First-principles data

* monoclinic HfW2O8 (C2/m): optB86b-vdW formation energy from the elements -2.6 eV/atom
* rhombohedral Sb8Se3 (R-3m): r2SCAN+rVV10 magnetic moment per atom 0.0 μB per atom
* CuNiSe2 (P-1): DFT (r2SCAN) (remark: the magnetic order is undecided) magnetic moment per atom 0.0 μB per atom
* Mn5Co2 (R-3m), neutral Co vacancy, Co-rich: DFT (r2SCAN) defect formation enthalpy ΔHf 1.8 eV
* orthorhombic Zr2Rh3Pd3 (Pmmm): DFT (r2SCAN) (remark: the magnetic order is undecided) magnetic moment per atom 0.1 μB per atom
* CaZrP2 (R-3m): hybrid DFT (HSE06) density 3.79 g/cc, formation energy with respect to competing phases -39 meV atom⁻¹
* YCoW2O8 (P-1): r2SCAN+U V/N 12 Å³ per atom
* tetragonal Cd5Al2Te8 (I-4m2): hybrid DFT (HSE06) calculated electronic band gap 2.0 eV
* cubic AgSc5S8 (F-43m), neutral Sc vacancy defect: DFT (r2SCAN) total magnetic moment difference (cell with one vacancy minus perfect cell) 0.00 μ_B
* orthorhombic Gd2Hg (Pnma): r2SCAN+rVV10 V/N 28 Å³ per atom
* tetragonal Li2CaSiO4(001) surface (I-42m): DFT (r2SCAN) (remark: may be polar) surface energy γ 2.2 J/m^2
* LiCu2TaSe4 (P-42m), (001) surface: DFT (r2SCAN) VBM depth below vacuum 3.8 eV